orthorhombic CsBiHgSe3 (space group Cmcm, no. 63), interstitial Li / r2SCAN+rVV10, against HSE06's band edges / defect donor level below the conduction band edge: 0.02 eV / defect acceptor level above the valence band edge: 1.68 eV / ionization energy of the deepest defect level, measured from the nearer band edge: 0.02 eV
trigonal Ba4Ir2O9 (01-12) surface (space group P-3m1, no. 164) / RPBE / ΔE_H (RPBE): -0.90 eV / RPBE adsorption energy of CH3: 0.25 eV / ΔE(*H) − ΔE(*CH3) (GGA-RPBE): -1.14 eV
rhombohedral Zr8O8TeSe7 (space group R3, no. 146) / r2SCANh / calculated E_gap: 2.73 eV
tetragonal Zr2TaSi2 (211) surface (space group P4/mbm, no. 127) / BEEF-vdW, on RPBE's structures / H adsorption energy (BEEF-vdW): -1.21 eV
hexagonal HfAuAl (space group P-6m2, no. 187) / r²SCAN / cell volume per atom: 18.0 Å^3/atom
rhodonite (MnSiO3) (space group P-1), neutral O vacancy, O-rich / r2SCAN+U / ΔEf: 5.46 eV
δ′-strontium metasilicate, interstitial Ni / the study of a defect (r2SCAN, against HSE06's band edges) / interstitial formation energy at mid-gap (elemental reference): 2.76 eV
TiFe14Ge (space group Cmmm), (001) surface / RPBE / ΔE_O (RPBE): -0.841 eV
monoclinic Zn12W11O44(SO4) (space group C2, no. 5) / r2SCANh / magnetic moment: 0.00 μ_B/atom
Li3AsO4 (space group Pmn21), neutral O vacancy, O-rich / PBE0 / ΔEf: 3.35 eV
wurtzite InAs (space group P63mc), interstitial Fe / r2SCAN+rVV10, against HSE06's band edges / ionization energy of the deepest defect level, measured from the nearer band edge: 0.21 eV
cubic Mn2Ti3O8 (space group P4_332, no. 212) / r²SCAN / maximum atomic magnetic moment μ_max: 3.92 μ_B / μ_0M_s: 0.00 T / energy of the lowest non-ferromagnetic order relative to the ferromagnetic state: -15 meV per magnetic atom
rhombohedral TiWC2 (space group R-3m, no. 166) / r²SCAN / bulk modulus B: 324 GPa
monoclinic Cr(SO4)F (space group C2/c, no. 15) / r2SCAN+U / bulk modulus B: 74 GPa
tetragonal Ce2MgNi2 (space group P4/mbm, no. 127) / r²SCAN (remark: the magnetic order is undecided) / maximum atomic magnetic moment μ_max: 0.50 μ_B / μ_0M_s: 0.13 T / Fermi-level spin polarization magnitude: 34 % / energy of the lowest non-ferromagnetic order relative to the ferromagnetic state: 4 meV per magnetic atom
orthorhombic In11TiW12O48 (space group Cmmm, no. 65) / HSE06 (remark: the magnetic order is undecided) / magnetic moment: 0.01 μ_B/atom
hexagonal Tm2Ni12As7 (10-10) surface (space group P-6, no. 174) / r²SCAN / energy of adsorption of H2O (r²SCAN meta-GGA): -1.12 eV / energy of adsorption of NH3 (r²SCAN meta-GGA): -1.27 eV / ΔEad(H2O) − ΔEad(NH3) from DFT with r²SCAN: 0.151 eV
tetragonal Sc2CoIn (space group P4/mmm, no. 123) / r²SCAN / crystallographic density Dx: 5.73 g cm⁻³ / energy above the convex hull of competing phases: -9 meV/atom / cohesive energy per atom: 4.26 eV atom⁻¹ / total DOS at the Fermi energy: 0.44 per eV per atom
HfNb2C2 (space group Immm), (011) surface / r2SCAN+rVV10 / WF: 3.66 eV
tetragonal Hf3Te (space group I-4, no. 82) / r²SCAN / formation energy: -0.40 eV atom⁻¹
rhombohedral SrNi3 (space group R-3m, no. 166) / PBEsol / shear modulus G: 44 GPa / E: 115 GPa
CaZn2F6 (space group Pbcn) / HSE06 / calculated E_gap: 6.95 eV
Lu2MoO6 (space group C2/c) / r²SCAN / crystallographic density Dx: 8.21 g cm⁻³ / energy above the convex hull of competing phases: -31 meV/atom / cohesive energy per atom: 6.65 eV atom⁻¹
tetragonal Sm5Bi4Te (space group I4/m, no. 87), neutral vacant Te site / r2SCAN+rVV10 (remark: 4f moments left out) / change in net spin moment caused by a single vacancy: 0.00 μ_B
tetragonal TiAuAl2 (space group P4/mmm, no. 123) / r²SCAN / formation energy: -0.38 eV atom⁻¹
CuTa2S4 (space group P3m1) / r²SCAN / shear modulus G: 32 GPa / E: 81 GPa
rhombohedral Ta2Mo2O11 (space group R-3m, no. 166), scheme: MBD-FI, parts: layers / HSE06+MBD-FI (on r2SCAN+D4's structures) / HSE06+MBD-FI exfoliation energy: 28.12 meV/Å²
orthorhombic CsMgAlF6 (101) surface (space group Imma, no. 74) / r2SCAN+rVV10 / surface energy per unit area: 0.74 J/m2
Ca5Ge2N6 (space group C2/c), (111) surface / r2SCAN+rVV10 / surface energy per unit area: 1.25 J/m2
orthorhombic TiVP (210) surface (space group Pnma, no. 62) / r²SCAN / WF: 4.20 eV
tetragonal Ti3Pd (space group P4/mmm, no. 123), NSP calculation / r²SCAN / calculated E_gap: 0.00 eV
monoclinic Ag16Zn8CoSn7Te8S24 (space group Cm, no. 8) / r2SCAN+rVV10 / formation energy: -0.37 eV atom⁻¹